PBE0 gives Ge₅Si [No. 156] (at 1 GPa) a calculated direct band gap of 1.815 eV.